lanthanum–lutetium neutral-atom pair in isolation, pair energy minus the sum of the isolated-atom energies, lowest state found by scalar-relativistic r2SCAN (remark: not checked against measurements; r2SCAN's free La atom has a configuration that isn't the lowest in CCSD(T)) => V(r = 1.1 Å) 186.6 eV, V(r = 1.2 Å) 121.7 eV, V(r = 1.3 Å) 79.81 eV, V(r = 1.4 Å) 52.26 eV, V(r = 1.5 Å) 34.22 eV, V(r = 1.6 Å) 22.34 eV
amorphous In-Zn oxide (In:Zn = 1:2), O atom (bonded to 2 In and 2 Zn; 2.78 Å from the defect) at an O vacancy holding two H (charge +2; as one H on metal and a hydroxyl; the missing O was bonded to 2 In and 2 Zn; nearest metals Zn at 1.9 Å, In at 2.0 Å, In at 2.3 Å, Zn at 3.0 Å and Zn at 3.5 Å) by LAK on r2SCAN geometries (remark: such values missed their lab check; a learned potential made the glass; the sign means little, as η is near 1) => NQCC C_Q for ¹⁷O 1.61 MHz
β-Si<sub>3</sub>N<sub>4</sub>(0001) with a NH<sub>2</sub> coverage of 6.0 nm⁻² and a NH coverage of 6.0 nm⁻², etch step (*N)2(*NH)Si(NH2) + HF(g) + NH3(g) → (*N)(*NH)SiF(NH2) + *NH + NH3(g) (HF breaking the Si-N back bond (to *N), with NH3 as the proton's relay), surface unit cell of 1.50 nm² by transition-state theory on HSE06-D3(BJ)//r2SCAN+rVV10 (remark: r2SCAN+rVV10 missed its lab check on barriers) => common logarithm of the elementary-step rate constant in s⁻¹ at 25 °C, referenced to the adsorbed state -19.8, common logarithm of the elementary-step rate constant in s⁻¹ at 250 °C, referenced to the adsorbed state -6.1, common logarithm of the elementary-step rate constant in s⁻¹ at 600 °C, referenced to the adsorbed state 1.3
gaseous POCl, name: chlorooxophosphorus by ωB97M-V//ωB97X-D3(BJ) (remark: not checked against measurements) => vertical ionisation energy (VIE) 11.23 eV, AIE 11.04 eV, vertical first electron affinity 0.94 eV, adiabatic electron affinity EA_ad 1.28 eV, negative-ion vertical detachment energy 1.59 eV
aqueous oxidation of the Si-Si bond of SiH3-SiH3 (a cluster model of silicon) by H2O2 with F⁻, 1 mol dm⁻³ preassociated etchant, 3 further water molecules treated explicitly, oxidation in more than one elementary step by PBE0-D3(BJ)/SMD//B3LYP-D4 (remark: this method missed its lab check) => complexation free energy at 25 °C (reactant complex minus separated reactants) 24.1 kJ/mol, first transition-state Gibbs energy referenced to infinitely separated reactants (silicon–oxygen bond formation and 2 hydrogen transfers, 25 °C) 66.9 kJ/mol, free energy ΔG of the reaction intermediate referenced to infinitely separated reactants (adduct, 25 °C) 66.3 kJ/mol, free energy of the second transition state (Si–O bond forming, Si–Si and O–O bonds breaking, hydrogen transfer) with respect to the isolated reactants at 25 °C 90.2 kJ/mol, Gibbs energy ΔG of the post-reactive complex relative to the reactants at infinite separation (25 °C) -460.9 kJ/mol
InGaZnO<sub>4</sub> (amorphous, quench rate = 3 K/ps), Zn atom (bonded to 4 O; 2.19 Å from the defect) at interstitial H (charge -1; as a hydroxyl; nearest metals Zn at 2.2 Å, In at 2.6 Å, Ga at 2.6 Å, In at 2.7 Å and In at 2.8 Å) by LAK on r2SCAN geometries (remark: such values missed their lab check; a learned potential made the glass; metals trap two of the electrons, and in HSE06 such forms are almost never as stable as charge +1; includes a lasting rearrangement of the glass) => ⁶⁷Zn NMR quadrupolar coupling parameter C_Q 20.2 MHz
tetragonal P42/nmc phase of Hf<sub>0.5</sub>Zr<sub>0.5</sub>O<sub>2</sub> with Ge on 6.25% of the cation sublattice and charge-uncompensated vacancies on 1.56% of the O sublattice, zero pressure, one Hf<sub>15</sub>Zr<sub>15</sub>Ge<sub>2</sub>O<sub>63</sub> SQS by HSE06 on r2SCAN+rVV10 geometries (remark: not checked against measurements; the tetragonal cell is distorted, and is tetragonal only on average) => calculated bandgap (counting any defect levels) 3.98 eV
polar Pca2_1 Hf<sub>0.5</sub>Zr<sub>0.5</sub>O<sub>2</sub>(001) slab between the (110) faces of two molybdenum electrodes shorted together, 8 cation planes thick, ordered alloy, bcc Mo strained to fit the film, abrupt single-domain model, polarization counted from cubic fluorite, with Nb in place of all the outermost cations and 1/2 O added for each outermost cation at its top interface, polarized away from the top interface by PBEsol on r2SCAN+rVV10 geometries (remark: the same calculation in HSE06 missed its lab check) => electron Schottky barrier height with polarization pointing away from the interface 1.80 eV, φ<sub>Bn</sub> at the interface where P points from the film into the electrode 1.22 eV, hole injection barrier at the electrode from which the polarization points away 2.24 eV, Schottky barrier for holes Φ<sub>Bp</sub> (P toward the contact) 2.82 eV
otherwise H-covered Si(001)-2×1 with rebonded SB steps, reaction CH3* + H* → CH4(g) (recombinative desorption) at two neighbouring rebonded atoms at a step's foot (Si-CH3 and Si-H), 4.73 nm² cell by RPBE//r2SCAN+rVV10 (remark: r2SCAN+rVV10 missed its lab check on barriers; a state with two lone dangling bonds may have a lower, spin-polarized form) => activation energy 2.90 eV, reverse activation energy from the adsorbed products 1.10 eV
Ru in place of one Mo atom 1.2 Å below the Si-terminated hexagonal MoSi2(10-11) surface by BEEF-vdW on rescaled rev-vdW-DF2 geometries (remark: the same calculation in rev-vdW-DF2 missed its lab check on pure metals) => reaction energy ΔE for host + Ru(s) → Ru-substituted host + Mo(s) -0.38 eV, energy change on moving the impurity to this site from an equivalent site 4.6 Å below the surface -0.54 eV
Mo(NtBu)2(NMe2)2 adsorbed on α-cristobalite SiO2(101) with 2.4 OSiMe3 and 2.4 OH per nm², molecular adsorption, coverage 0.61 nm⁻² by rev-vdW-DF2//r2SCAN+rVV10 (remark: not checked against measurements; one of several forms of this termination) => E<sub>slab</sub>+ads − E<sub>slab</sub> − E<sub>ads</sub>,free -0.72 eV
one Mo atom on free-standing monolayer 1H-MoS2 with one Mo vacancy by RPBE on r2SCAN+rVV10 geometries (remark: the same calculation in r2SCAN+rVV10 missed its lab check) => binding energy at the most stable site, relative to the free atom (positive = bound) 12.63 eV, relative energy of the deepest site (zero: adatom on pristine sheet) -11.81 eV
(2×2)-O_hcp/Ru(0001) at θ_O = 0.25, Al atom (bonded to 2 C, and to O and Ru of the surface) of intact adsorbed AlHMe2, surface coverage 0.99 nm⁻² by PBEsol ΔSCF on r2SCAN+rVV10 geometries (remark: its lab check passed, but had no case like this; partly dissociated, with a bond stretched by over 18%; its calibration, in a metal, may not carry over; at best metastable, as a reacted form is lower) => Fermi-referenced Al 2p3/2 XPS binding energy calibrated to a single measured peak 72.55 eV
gaseous nPr, name: propyl radical by B2GP-PLYP-D3(BJ)//ωB97X-D3(BJ) (remark: not checked against measurements; the ion is at best metastable) => negative-ion vertical detachment energy 0.21 eV
clean Cu<sub>2</sub>O(111), Cl atom (bonded to Cu of the surface) of the adsorbed product of the step HfCl4 → HfCl3* + Cl*, surface coverage 0.81 nm⁻² by HSE06 ΔSCF on r2SCAN+rVV10 geometries (remark: not checked against measurements; another termination may be more stable; the surface is metastable, as it has a lower form; the product may have lower forms; less sure, as electrons probably drifted into a level that the hole pulls down) => Cl 2p3/2 binding energy minus that of Cl bonded to Hf in gaseous HfCl<sub>4</sub> -3.83 eV
reaction Ti(N(CH3)2)2(C2H4)Cl* → Ti(N(CH3)2)2Cl* + C2H4* on Al-terminated Al3Ti(110) by harmonic transition-state theory on rev-vdW-DF2 (remark: this method missed its lab check on barriers; DFT didn't follow the whole path) => log10 of the rate constant of the forward reaction in s⁻¹ at 200 °C 6.7, log10 of the rate constant of the forward reaction in s⁻¹ at 300 °C 7.8, log10 of the rate constant of the forward reaction in s⁻¹ at 400 °C 8.6, log10(k<sub>rev</sub>/s⁻¹) at 300 °C, per site at unit coverages 5.1
gaseous Rh(cyclo[C(CH2)CHCHCHCH])(chd), chd: 1,3-cyclohexadiene by ωB97X-D3(BJ) => dipole moment 0.51 D
free-standing Hf<sub>0.5</sub>Zr<sub>0.5</sub>O<sub>2</sub> slab (parent phase: tetragonal P42/nmc, orientation: (112), cation layers: 8), indexed using lattice parameters 3.6, 3.6 and 5.2 Å, alternating planes of hafnium and zirconium, uptake of 3 HF per 37 Å² cell on each face by r2SCAN+rVV10 (remark: not checked against measurements; it may have no barrier to the lower form; only metastable) => mean cation–anion bond length in cation layer 1 (numbered from the surface, average of the two faces) 2.096 Å, mean cation–anion bond length in cation layer 2 (numbered from the surface, average of the two faces) 2.108 Å, mean cation–anion bond length in cation layer 3 (numbered from the surface, average of the two faces) 2.142 Å, mean cation–anion bond length in cation layer 4 (numbered from the surface, average of the two faces) 2.136 Å
gaseous SiCl4(C2H4) by PBE0-D3(BJ) => dipole moment 0.20 D, orbital energy of the HOMO -7.91 eV, calculated E<sub>gap</sub> (HOMO-LUMO) 7.07 eV, ZPE correction to the electronic energy 155.3 kJ/mol, standard entropy S° at 298 K 454 J/(mol K), strongest infrared absorption peak, harmonic wavenumber 617 cm^-1
beryllium–silver neutral-atom pair in isolation, pair energy minus the sum of the isolated-atom energies, lowest state found by scalar-relativistic CCSD(T) (remark: not checked against measurements) => V(r = 0.4 Å) 757.2 eV, V(r = 0.45 Å) 548.7 eV, V(r = 0.5 Å) 408.9 eV, V(r = 0.6 Å) 241.4 eV, V(r = 0.7 Å) 147.6 eV, V(r = 0.8 Å) 89.49 eV
gaseous Ta(GeH3)Cl4⁻, doublet, anion of: tetrachloro(germyl)tantalum by ωB97X-D3(BJ) => Hirshfeld atomic charge of Ta 0.34 e, Hirshfeld charge on the germyl ligand -0.27 e, lowest Cl Hirshfeld atomic charge -0.31 e, most positive stockholder (Hirshfeld) charge of any Cl atom -0.23 e, Hirshfeld spin population on the Ta atom 0.79, Hirshfeld spin population on the germyl ligand 0.03
Cl substituting for Al at the metastable form of the coincidence interface of RuAl(110) with O-terminated α-quartz SiO2(0001), solute coverage 1 atom per 1.26 nm², 10:6 coincidence cell, 0° rotation, SiO<sub>2</sub> strained 1.1% and -1% by RPBE (remark: the same calculation in r2SCAN missed its lab check; an idealized interface, with no sites tried inside the SiO2; the partner has distorted; the clean interface may be only metastable; the host has moments that may be an artifact; the interface was relaxed in a higher electronic state; the conductor would break within itself first; the fracture surfaces are metastable; the bare oxygen-rich face may have a lower form) => Rice-Wang strengthening energy per solute atom (positive = strengthening, negative = embrittling), solute remaining on the RuAl surface -1.54 eV
one Zn adatom on free-standing monolayer h-BN with a tetravacancy (one N and its three neighbours removed) whose 6 rim atoms each hold one H, adsorption minimum, periodically repeated 74-atom sheet by HSE06+rVV10 on r2SCAN+rVV10 geometries => HOMO energy referenced to vacuum at the atom-bearing face -6.41 eV, LUMO level, with the atom-side vacuum level as zero -1.44 eV
an isolated pair of neutral Zr and Cs atoms, lowest electronic state found, relative to the separate atoms by scalar-relativistic LDA (remark: not checked against measurements) => V(r = 0.8 Å) 631.4 eV, V(r = 0.9 Å) 406.4 eV, V(r = 1 Å) 271.8 eV, V(r = 1.1 Å) 185.0 eV, V(r = 1.2 Å) 126.9 eV, V(r = 1.3 Å) 88.15 eV
amorphous In-Ga-Zn-O (In:Ga:Zn = 1:4:1), O atom (bonded to 2 In and 2 Ga; 3.81 Å from the defect) at an O vacancy holding one H (charge +1; as H on metal; the missing O was bonded to 1 In and 2 Ga; nearest metals Ga at 1.7 Å, Ga at 1.9 Å, In at 2.2 Å, Ga at 3.4 Å and In at 3.4 Å) by r2SCAN meta-GGA (remark: such values missed their lab check; a learned potential made the glass) => NQCC C_Q for ¹⁷O 2.16 MHz, asymmetry parameter η of the electric field gradient tensor 0.61
4H-SiC (P6<sub>3</sub>mc), tin interstitial (Sn<sub>i</sub>), most stable configuration on the diffusion path by DFT (PBEsol) (remark: depends on the cell's size; not checked against measurements) => lowest eigenvalue of the elastic dipole tensor in charge state 0 (positive for lattice expansion) 20.2 eV, intermediate principal elastic dipole component, charge 0 (sign convention: positive = expansive) 30.0 eV, largest eigenvalue of the defect force-dipole tensor at charge 0 (positive when the defect expands the lattice) 51.9 eV
w-AlN, nitrogen antisite on the aluminum site (NAl), Cs geometry, charge q = 0 by RPBE at r2SCAN's lattice => ⟨d(N–N)⟩ over 3 N neighbors of the defect N 1.559 Å
WC (P-6m2), O trapped at a vacancy of W by PBEsol on rescaled r2SCAN geometries (remark: not checked against measurements) => log₁₀ c<sub>v</sub> for 50% O trapping at 100 °C (c<sub>v</sub> in vacancies per host atom) -61.9, log₁₀ c<sub>v</sub> for 50% O trapping at 400 °C (c<sub>v</sub> in vacancies per host atom) -35.0, log₁₀ c<sub>v</sub> for 50% O trapping at 800 °C (c<sub>v</sub> in vacancies per host atom) -22.5
OH-terminated amorphous Al<sub>2</sub>O<sub>3</sub> (7.2 OH nm⁻²), bis(ethylcyclopentadienyl)ruthenium adsorbed on a full inhibitor layer of butylphosphonic acid (bound by BuPO3H2 + OH* → PC4H10O3* + H2O; 5.4 per nm²), less one molecule per cell,, A = 1.11 nm², P = 10 Pa by transition-state theory on r2SCAN+rVV10 (remark: not checked against measurements; one patch of a glass that a learned potential made; the reference layer relaxed to a lower form; the slab has a lower form; with estimated vibrations) => log10(equilibrium coverage) of the molecularly adsorbed species at 250 °C, as a fraction of sites and with reactions neglected -7.0
gas-phase electron–SeH(CF<sub>3</sub>) collision process yielding the Se(CF<sub>3</sub>)⁺ fragment ion, a neutral H atom and 2 free electrons by CCSD(T)//ωB97X-D3(BJ) (remark: not checked against measurements) => thermochemical threshold E<sub>th</sub>(0 K) 13.25 eV
cubic W (Im-3m), (111) equi-biaxial tensile straining with free Poisson relaxation perpendicular to the plane by r2SCAN meta-GGA (remark: past the first instability in r2SCAN) => smallest elastic wave modulus when biaxially strained by 12% 35.8 GPa, smallest elastic wave modulus when biaxially strained by 14% 27.0 GPa, smallest elastic wave modulus when biaxially strained by 16% 20.3 GPa
CCHCHC(C)CHC/Rh(111) adsorption system by rev-vdW-DF2 (remark: this method missed its lab check) => reaction energy of formation from gaseous CH<sub>4</sub> and gaseous H<sub>2</sub> 7.35 eV